Task: estimate the rev-vdW-DF2 result for the reaction PF2* → PF* + F* on Rh(211).
Answer: d(P–F) at the transition state for the bond being cleaved 2.10 angstrom, ν_imag of the transition state (magnitude, slab frozen) 172 cm-1, net QTAIM charge on the adsorbate in the transition state -0.31 e and E_ZPE(TS) − E_ZPE(IS) -0.04 eV

Task: estimate the rev-vdW-DF2 result for PF2* → PF* + F* on the Si-terminated CoSi2(111) surface.
Answer: d(P–F) at the transition state for the bond being cleaved 1.76 angstrom, ν_imag of the transition state (magnitude, slab frozen) 111 cm-1, net QTAIM charge on the adsorbate in the transition state -0.39 e and E_ZPE(TS) − E_ZPE(IS) -0.05 eV